DFT results

At the r2SCAN+rVV10 level, Ca3Pb3Bi6Te16 (0001) (No. 166) shows a workfunction of 5.9 eV.

According to r2SCAN+rVV10, BaSr2CuSbTe2 (No. 194) has a calculated band gap Eg of 0.6 eV.

At the r2SCAN+rVV10 level, thallium gallium diselenide (110) (No. 140) shows an ionization potential of 4.7 eV.

According to r2SCAN meta-GGA, LaRh2P (No. 63) has a volume per atom of 18 Å³/atom.

At the r2SCAN meta-GGA level, Th3Pt4 (4-3-11) (No. 148) shows an E_surf of 1.3 J/m2.

At the r2SCAN+U level, Y2Be2MnSi2O10 (10-2) (No. 14) shows an E_surf of 1.4 J/m2.

According to r2SCAN meta-GGA, Nb4MoS4 (No. 87) has a crystal density of 6.49 g/cm^3, a cohesive energy of 5.74 eV per atom and a N(EF) of 0.394 per eV per atom.

According to r2SCAN meta-GGA, samarium oxyiodide (No. 129) (remark: 4f levels left out) has a calculated Eg^dir of 4.31 eV.

At the r2SCAN meta-GGA level, YSc2TlN (110) (No. 123) shows a workfunction of 3.5 eV.

At the r2SCAN+U level, FeSc4V3O16 (No. 115) (element: O, face: (1 0 0)) shows a surface oxygen vacancy formation energy of -0.30 eV.

At the HSE06 hybrid DFT level, NaY2CuO4 (P-3m1) shows a volume per atom of 15 Å³/atom.

According to r2SCAN meta-GGA, YBiOS2 (P4/nmm) has a crystal density of 5.82 g/cm^3, a decomposition energy ΔEd (compound minus competing phases) of 54 meV atom⁻¹ and a cohesive energy of 4.95 eV per atom.